Computed values

monoclinic Cs1 I6 Ta1 (C2/m, No. 12)
functional: PBEsol
average volume per atom: 44.9 Å3/atom

monoclinic Co6 Ni1 Pd1 (Pm, No. 6), 56% unlike-species pairs, Pm ordering
functional: r²SCAN
average volume per atom: 11.3 Å3/atom